Computed values

1. H-terminated Si(111) with one H per top-layer Si atom, reaction Si-H* + Hf(NEtMe)4 → Si-Hf(NEtMe)3* + HNEtMe (ligand exchange on a hydrogen-ended surface), cell cross-section 1.15 nm² parallel to the surface: r²SCAN+rVV10 (remark: crowded by its periodic images) ΔE_ZPE of the intrinsic activation barrier (adsorbed state → TS) -0.04 eV, zero-point energy correction to the transition-state energy relative to the separated reactants -0.03 eV
2. α-cristobalite SiO2(101) with 4.9 single silanols per nm², reaction O-SiHCl2* + H2O → O-SiHCl(OH)* + HCl (co-reactant's ligand exchange; following O-H* + SiHCl3 → O-SiHCl2* + HCl; the grafted Si is bonded to one O of the surface), 1.63 nm² cell: r²SCAN+rVV10 (remark: the saddle covers only part of the step) ΔE_ZPE of the intrinsic activation barrier (adsorbed state → TS) 0.00 eV, zero-point energy correction to the transition-state energy relative to the separated reactants 0.12 eV